r2SCAN+SOC predicts that C1 Hf1 N1 Zr1 [I-4m2, No. 119] has a density of states within about 0.2 eV of the Fermi energy of 0.218 states/eV per atom.